r2SCAN predicts that a Pd6BBi2(111) slab in Fm-3m (19.3 Å film) has a WF of 4.52 eV. PBEsol predicts that a Te atom occupying a S lattice site (4-fold site) in magnesium pyrosulfate in P-1 (1 in 8) has a substitutional energy of 3.49 eV. TM gives a Ga atom occupying a Ge lattice site in Ti2GeN in R-3m (1 in 7) a density of electronic states g(E) within roughly 0.4 eV on either side of the Fermi level of 0.643 states/eV per atom. EV93 gives a freestanding sheet of boron monoselenide in P-3m1 (2 layers) (remark: doubtful: the cell may not be fully relaxed) an IP of 4.84 eV. WC gives the neutral Ca self-interstitial in CaZnAsH in R-3m (56-atom cell) (remark: doubtful) a total magnetization of the cell of 0.000 μB. LDA predicts that SrPtAlGaSi in C2 has a density of electronic states g(E) within roughly 0.4 eV on either side of the Fermi level of 0.378 states/eV per atom. r2SCAN predicts that a Hf atom occupying a Zr lattice site (site 1 of 2) in Zr3In in I4/mmm (1 in 27) has an a-axis length of 4.369 Å, a c of 9.431 Å, a mean distance between the dopant and its 12 nearest neighbours of 3.166 Å and a relative change in volume per atom of -0.147 %. r²SCAN+SOC predicts that a Ti3Rh(001) slab in Cmcm (8.8 Å film) (remark: doubtful: it includes the strain energy of another functional's geometry) has a specific surface energy of 2.19 J/m^2.